{"formula": "YTcB2", "sg": "Pnma, #62", "xc": "HSE06 hybrid DFT", "calculated bandgap energy [eV]": 0.0}
{"formula": "KBaHgSbO6", "sg": "F-43m", "xc": "r2SCAN+rVV10", "calculated bandgap energy [eV]": 0.0}
{"formula": "Cu2ScO4", "sg": "C2/c, #15", "xc": "r2SCAN+U", "calculated bandgap energy [eV]": 0.8}
{"formula": "CdSbAs", "sg": "I212121", "xc": "HSE06 hybrid DFT", "calculated bandgap energy [eV]": 0.5}